We ran PBEsol on r²SCAN+rVV10 geometries on anatase TiO2 co-doped with 1 In on Ti and 1 Cl on O sites per 8 formula units (most stable configuration found, fully relaxed cell, P1 symmetry, ideal anatase axes with a ≤ b) (remark: not checked against measurements; functionals give different forms of the anatase cell) and found that its mean Born effective charge Z*aa of Cl is -0.51 e, its average Born effective charge of Cl along the b axis is -2.40 e, its mean Born effective charge Z*cc of Cl is -1.07 e, its mean Born effective charge Z*aa of O is -3.05 e, its average Born effective charge of O along the b axis is -2.37 e and its mean Born effective charge Z*cc of O is -2.62 e.